Computed values

According to SevenNet-l3i5 (machine-learned potential), Ni7Ge3Si (P-6m2, no. 187) has an E_f of -0.37 eV atom⁻¹.
According to RPA@r2SCAN, InSeBr (P3m1, no. 156) has an E_f of -0.85 eV atom⁻¹.
According to rVV10, Ca2NiCd3Ga4 (P-4m2, no. 115) (remark: doubtful: it includes the strain energy of another functional's geometry) has an E_f of -0.21 eV atom⁻¹.
At the DFT-PBEsol level, Mo3B4 (Immm, no. 71) shows an E_f of -0.49 eV atom⁻¹.